hybrid DFT (HSE06) run on AgDySe2 (space group I4_1md) (remark: 4f moments left out) finished: net magnetic moment = 0.0 μB per atom